rutile TiO2 (P42/mnm), Gd on Ti's site, with the pure elements as reservoirs
functional: rev-vdW-DF2 with HSE06 band edges
remark: the guest's 4f shell is frozen; not checked against measurements
formation energy with the Fermi level at midgap: 1.31 eV
stable charge state q at midgap E_F: -1 e

asymmetric 45° grain boundary (11 -2 -9 -8)/(-3 10 -7 -12) in hcp Ru
functional: r2SCAN meta-GGA
excess volume per area, ΔV/A: 0.31 Å
minimum Ru-Ru distance: 2.33 Å

gaseous PH(SiH3), name: hydrido(silyl)phosphorus
functional: ωB97M-V without VV10//ωB97X-D3(BJ)
dipole moment: 0.51 D

(0001)-oriented wurtzite-type AlN between Ru(0001) electrodes at zero bias, 8 cation planes thick, hcp Ru strained to fit the film, abrupt single-domain model
functional: PBEsol with a finer k-mesh on r²SCAN+rVV10 geometries
remark: the same calculation in HSE06 missed its lab check; sensitive to the k-mesh
electron barrier height for polarization directed away from the interface: 2.56 eV
electron SBH at the interface on the head side of the polarization vector: 2.69 eV
Φ_p (P pointing away from the interface): 1.67 eV
hole injection barrier at the electrode to which the polarization points: 1.54 eV